Calculations on La3YSb4 [Cmmm, No. 65] with DFT-r2SCAN yield a formation energy per atom of -1.49 eV per atom.

Calculations on TaWGe [P4/nmm] with DFT-HSE06 yield a formation energy per atom of -0.08 eV per atom.

Calculations on PtAg3 [P63/mmc, No. 194] with DFT (LDA) (remark: doubtful: it includes the strain energy of another functional's geometry) yield a formation energy per atom of 0.05 eV per atom.

Calculations on AcRhH6 [R-3m, No. 166] with r²SCAN+D3(BJ)-ATM+SOC yield a formation energy per atom of -0.58 eV per atom.

Calculations on LiHgI3 [C2/m, No. 12] with DFT (LDA) yield a formation energy per atom of -0.95 eV per atom.

Calculations on Cd3Zn2Se2Te3 [R3m, No. 160] with DFT-PBEsol yield a formation energy per atom of -0.43 eV per atom.

Calculations on Ti2CrMo3 [R-3m, No. 166] with DFT-HSE06 yield a formation energy per atom of 0.17 eV per atom.

Calculations on MgCu2In2S5 [Cm, No. 8] with r²SCAN+D3(BJ) yield a formation energy per atom of -0.88 eV per atom.

With DFT-PBEsol, we obtain for Cs2Bi2O5 [P1, No. 1] a formation energy per atom of -1.26 eV per atom.

With MACE-MPA-0 (machine-learned potential), we obtain for stannic sulfide (SnS2) [Fd-3m, No. 227] a formation energy per atom of -0.39 eV per atom. As measured, SnS2 (berndtite, P-3m1) has a formation enthalpy of -36.7 kcal/mol.

With LAK, we obtain for gallium orthovanadate (GaVO4) [F-43m, No. 216] a formation energy per atom of -2.37 eV per atom.

Calculations on LaY3TeSe3At4 [Cm, No. 8] with rVV10 (remark: doubtful: it relaxed to a cell whose proportions differ from the given one's by over 8%) yield a formation energy per atom of -1.55 eV per atom.

Calculations on Sn5Te [C2/m] with SOGGA yield a formation energy per atom of -0.10 eV per atom.

Calculations on Y2Ge2O7 [P21/m] with DFT-PBEsol yield a formation energy per atom of -2.65 eV per atom.

Calculations on In2Al3AsBi4 [R3m, No. 160] with vdW-DF-cx (remark: doubtful: it includes the strain energy of another functional's geometry) yield a formation energy per atom of 0.09 eV per atom.

With optB86b-vdW, we obtain for Bi3InSe3Te3 [R3m] (remark: doubtful: it includes the strain energy of another functional's geometry) a formation energy per atom of -0.30 eV per atom.

Calculations on Sn2Pb3Se2Te3 [R3m, No. 160] with PET-OMat-S (machine-learned potential) yield a formation energy per atom of -0.42 eV per atom.

With DFT-r2SCAN, we obtain for BaPdZnGa [R3m] a formation energy per atom of -0.54 eV per atom.

Calculations on TaWNi [Ima2, No. 46] with DFT-r2SCAN yield a formation energy per atom of -0.09 eV per atom.

Calculations on In3As2 [R-3m, No. 166] with DFT-r2SCAN yield a formation energy per atom of -0.18 eV per atom.

Calculations on K2CdBr3Cl [Cm] with LAK (remark: doubtful: it includes the strain energy of another functional's geometry) yield a formation energy per atom of -1.80 eV per atom.

With DFT (LDA), we obtain for Ga2S2Te [Cc, No. 9] (remark: doubtful: it includes the strain energy of another functional's geometry) a formation energy per atom of -0.55 eV per atom.

With PET-MAD-S 1.6 (machine-learned potential), we obtain for TiPt3 [I4/mmm, No. 139] a formation energy per atom of -0.88 eV per atom.

Calculations on AuAl3As2Se2 [P-4m2, No. 115] with SevenNet-0 (machine-learned potential) yield a formation energy per atom of -0.48 eV per atom.